Simulation summary

TlYS₂ (space group P6₃/mmc, No. 194) was studied in r2SCAN+rVV10, where its magnetization M equals 0.00 μB/atom.

Within r2SCAN, AgCuO₂ (101̄2) (space group P6₃/mmc, No. 194) is found to have a γ_surf of 0.96 J/m².

Within r2SCAN, Nd₂Ni₂In (space group Cmmm, No. 65) is found to have a formation enthalpy of -0.46 eV per atom.

Within r2SCAN, Ra₂ThO₄ (space group Pbam, No. 55) is found to have a formation enthalpy of -3.27 eV per atom.

NbIO₆ (space group R3̄, No. 148) was studied in HSE06, where its theoretical smallest direct gap equals 3.65 eV.

caesium perrhenate (space group I4₁/a, No. 88) was studied in r2SCAN, where its density ρ equals 4.95 g/cm³, its energy relative to competing phases equals -200 meV atom⁻¹ and its atomisation energy per atom equals 5.32 eV per atom. Measurements on CsReO4 (orthorhombic H0_4, Pnma) find a density of 4.99 g/cm³.

Within r2SCAN, Ga₂Ti₄N₃ (space group R3̄m, No. 166) is found to have a magnetization M of 0.00 μB/atom.

BaPd₂ (space group P6/mmm, No. 191) was studied in PBE, where its formation enthalpy equals -0.48 eV per atom.

Within r2SCAN+rVV10, Pd₂Pb₂Ge (space group Cmc2₁, No. 36) is found to have a magnetization M of 0.00 μB/atom.

Ti–VO–Mg complex (threefold O site) in polar-phase HfO₂ for Δμ(O) = −2 eV was studied in VASP (PBEsol, Makov-Payne), where its trap depth Et for the first electron equals 1.50 eV, its defect relaxation energy for the first captured electron equals 0.819 eV, its effective correlation energy U_eff equals 0.734 eV and its binding energy equals 1.89 eV.

Within r2SCAN, L12 Pt₃Sn (110) (space group Pm3̄m, No. 221) is found to have a γ_surf of 1.61 J/m².

Within r2SCAN+rVV10, ytterbium dicarbide (110) (space group I4/mmm, No. 139) is found to have a WF of 3.10 eV.

Within rev-vdW-DF2, HfNCl (space group R-3m) is found to have a magnetization M of 0.00 μB/atom.

Within r2SCAN+rVV10, Tl₂Zn₂O₃ (space group R32, No. 155) is found to have a density ρ of 7.48 g/cm³, an energy relative to competing phases of 129 meV atom⁻¹ and an atomisation energy per atom of 3.49 eV per atom.

10 µm of 3C-BN, doped to 1e16 cm⁻³ was studied in VASP (mBJ), where its breakdown voltage equals 3770 V and its electron drift velocity vn at electrical breakdown equals 1.44 10⁷ cm/s.

CuI–20% CuBr solid solution with 10^15 cm⁻³ Li doping, grown at 350 °C (anion share 0.72) was studied in VASP (PBEsol with hybrid band edges), where its log₁₀ of the free-hole density nh in cm⁻³ equals 18.80 and its acceptor binding energy equals 0.167 eV.

The (001) surface of CsFe2P2 (space group I4/mmm) (another cut, no spin) was studied in PBE, where its γ_surf equals 0.58 J/m².

The (0001) surface of Ni2AsTe2 (space group P63mc) was studied in RPBE, where its adsorption energy of atomic carbon at the GGA-RPBE level equals 3.92 eV, its E_ads of CH₃ (RPBE) equals 0.79 eV and its RPBE-calculated ΔE_ads(C) − ΔE_ads(CH₃) equals 3.13 eV.

Within PBE, the +0.5%-strained surface with H-Si-S-Si-CH₃ dimer units is found to have a strain and steric energy of 0.37 eV per dimer and an ionisation energy I of 4.67 eV.

Within PBE, K₂Ni₃S₂ (space group R3̄m, No. 166) is found to have a formation enthalpy of -0.52 eV per atom.

Within r2SCAN+U, double perovskite Ba₂MnMoO₆ is found to have a magnetization M of 0.00 μB/atom.

BaCaMgGe₂ (001) (space group Amm2, No. 38) was studied in r2SCAN, where its γ_surf equals 0.23 J/m².

Within PBE, BaIr (space group P6₃/mmc, No. 194) is found to have a magnetization M of 0.00 μB/atom.

Within HSE (25% exact exchange in Si, 33% in Ge) defect energies with mass action, boron-doped silicon grown at 1000 °C with a dopant concentration of 10^18.15 cm⁻³ is found to have a log₁₀ of the free-hole density nh in cm⁻³ of 18.11, a log10 of the solid solubility limit in atoms/cm³ of 19.27 and a supersaturation (μ − μ_sat) of -0.377 eV.

Within r2SCAN, Th₁₆As₂O₂₉ (space group Fmm2, No. 42) is found to have a V/N of 16.1 Å3/atom.

Ag₂ZnBr₄ (space group Fd3̄m, No. 227) was studied in r2SCAN+rVV10, where its density ρ equals 5.48 g/cm³, its energy relative to competing phases equals 25 meV atom⁻¹ and its atomisation energy per atom equals 2.65 eV per atom.

AcPdP (space group P6̄m2, No. 187) was studied in r2SCAN, where its theoretical bandgap equals 0.00 eV.

ZnSi₇AsP (space group R3m, No. 160) was studied in r2SCAN, where its density ρ equals 3.00 g/cm³, its energy relative to competing phases equals 58 meV atom⁻¹, its atomisation energy per atom equals 4.12 eV per atom and its electronic density of states at the Fermi level N(EF) equals 0.14 per eV per atom.

the lithium–oxygen defect pair in the GaN lattice was studied in VASP (PBE+U), where its trap energy measured from the top of the valence band equals 0.8984 eV, its nonradiative hole capture barrier equals 0.0778 eV, its decimal logarithm of the coefficient of hole capture equals -5.42 cm³/s and its rate coefficient for radiative electron capture equals 0.190 10⁻¹³ cm³/s.

LiAs₄O₆I (space group P6/mmm, No. 191) was studied in r2SCAN+rVV10, where its density ρ equals 4.15 g/cm³ and its atomisation energy per atom equals 3.96 eV per atom.

zinc aluminum telluride (space group Pc, No. 7) was studied in HSE06, where its theoretical smallest direct gap equals 2.52 eV.

Within r2SCAN, Ba₂Rh₃Ir (space group R3̄m, No. 166) is found to have a formation enthalpy of -0.15 eV per atom.